DFT results

Formula & System & Theory & Remark & ΔE_uptake of the ligand [eV] \\
\hline
chlorinated m-HfO2(-111) with 9.2 Cl/nm² & reaction Hf(HCOO)2* + Cl* + HCOOH(g) → Hf(HCOO)3* + HCl(g) at a top Hf atom (originally bonded to 4 O and 3 Cl), 1.31 nm² cell & rev-vdW-DF2//r²SCAN+rVV10 & not checked against measurements; includes the strain of a crowded layer; may include a rearrangement of the surface & -0.16 \\
bare amorphous Al2O3 & reaction Al(CH3COO)* + CH3COOH(g) → Al(CH3COO)2* + H* (on O) at a top Al atom (originally bonded to 3 O), 1.11 nm² cell & ωB97M-V//r²SCAN+rVV10 & not checked against measurements; one patch of a glass that a learned potential made & -2.83 \\
α-AlF3(01-12) with one added AlF3 unit & reaction Al* + F* + H2(g) → AlH* + HF(g) at the added Al atom (originally bonded to 5 F), 1.92 nm² cell & rev-vdW-DF2//r²SCAN+rVV10 & not checked against measurements & 1.61 \\